First-principles data

According to r2SCAN, the CdPb–a-HfO2 interface (remark: a learned potential made the glass; this method failed a lab check: effective work function on HfO₂) has a Φ_m,eff of 3.94 eV.
At the r2SCAN+rVV10 level, the CaI2/In2Se3-oct vdW heterojunction shows an interlayer binding energy of 9.43 meV/Å^2, a d_interlayer of 3.69 Å and an interface dipole of -0.0965 eV.